## polar orthorhombic (Pca21) Hf0.5Zr0.5O2 with Al on 6.25% of the cation sites, Gd on 6.25% of the cation sites and compensating vacancies on 3.12% of the O sites, stress-free, one quasi-random Hf14Zr14Al2Gd2O62 cell
r2SCAN+rVV10 results
effective CN of Al: 5.0
mean interatomic distance from Al to its bonded neighbors: 1.911 Å